compound & symmetry & functional & shear modulus (Hill average) [GPa] & Young's modulus (Hill average) [GPa] & Poisson's ratio (Hill average) \\
\hline
monoclinic Be₂Si₂PAs₃ & C2 & PBEsol & 61.41 & 148.8 & 0.212 \\